Formula, Symmetry, Case, Method, Remark, Energy barrier Eb [eV]
Rh2Si, Pnma, "exchange of a host Rh atom with a neighboring Rh vacancy, migration path of length 2.81 Å and fractional vector [0.32, -0.5, 0.14] within one Rh sublattice, Wyckoff position 4c, closest neighbor Si at 2.39 Å", DFT-PBEsol, not checked against measurements, 2.18